With r2SCAN, we obtain for Al3Pt2 in I4/mmm (on the lattice of Ru2Al3) a density of states within about 0.2 eV of the Fermi level of 0.207 states/eV per atom, a Drude plasma energy (mean over directions) of 6.341 eV, a Drude plasma energy (in the basal plane) of 6.736 eV, a Drude plasma energy (along c) of 5.467 eV, a resistivity times mean free path, ρλ (mean over directions) of 12.85 10⁻¹⁶ Ω m² and a resistivity times mean free path, ρλ (in the basal plane) of 11.87 10⁻¹⁶ Ω m².
Calculations on ScBaSe2F in P4/mmm with LDA (remark: doubtful: it includes the strain energy of another functional's geometry) yield a formation energy of -2.5 eV per atom.